Simulation summary

When a suspended (0001)-oriented film, 0.19 nm in thickness, of hexagonal palladium silicide (Pd2Si) (P-62m, hexagonal) (1 atomic layer, both faces Pd/Si-terminated and cut 1.75 Å above the next Pd/Si layer, 300 K, current along [1-100]) is calculated with PBEsol on rescaled r2SCAN geometries (remark: not checked against measurements), the ratio to the bulk's conductivity (at the same constant relaxation time) is 4.29.